Computed values

When GdB3O6 [R-3c] is calculated with r2SCAN, the density is 3.68 g/cm³, the energy above competing phases is 132 meV/atom and the cohesive energy is 6.78 eV/atom.

We ran r2SCAN on ScAlN2 [Pna21] and found that its density is 3.43 g/cm³, its energy above competing phases is 176 meV/atom and its cohesive energy is 6.03 eV/atom.

We ran r2SCAN on chalcopyrite CuGaS2 [I-42d] and found that its density is 4.41 g/cm³, its energy above competing phases is -68 meV/atom and its cohesive energy is 3.87 eV/atom. In experiments on it, the density is 4.35 g/cm³ (chalcopyrite).

When PtSiS [P213] is calculated with r2SCAN+rVV10, the density is 8.72 g/cm³, the energy above competing phases is 36 meV/atom and the cohesive energy is 5.47 eV/atom.